DFT results

At the rev-vdW-DF2 level, Rh(CH3C(O)CHC(CH2)O)(acac)2 adsorbed on Rh(111) precovered with 23.5 B per nm² (1.57 nm² cell, acac: acetylacetonate) (remark: the surface itself rearranges; the layer rearranges into a higher form than its reference, and a lower one may exist; the layer has a lower arrangement that the search missed; the search may have missed a lower arrangement of the layer) shows a q$_{Bader}$(ads) of -2.86 e, a ΔΦ (after minus before adsorption) of -1.47 eV and a highest unscaled harmonic adsorbate frequency ω$_{max}$ of 3105 cm^-1.
According to PBEsol on r2SCAN+rVV10 geometries, a vacuum-separated Hf$_{0.5}$Zr$_{0.5}$O$_2$ (110) slab containing 8 cation planes and constructed from the non-centrosymmetric orthorhombic structure (space group Pca2_1) (polar axis c, Hf and Zr in alternate planes, with 3 × (O replaced by NH) on each face per 37 Å² cell) (remark: not checked against measurements) has a surface energy per unit area (mean of both faces, relative to the crystal and free NH3 and H2O at 0 K) of 2.88 J m-2, an energy with respect to the bulk monoclinic (P21/c) phase and isolated NH$_3$ and H$_2$O molecules at 0 K of 881.4 meV per cation, a relative energy of the parent bulk polymorph, referenced to bulk monoclinic P21/c of 55.8 meV per cation and an energy per O-to-NH exchange on the clean film by reaction with NH$_3$ and loss of H$_2$O (products minus reactants) of 0.983 eV.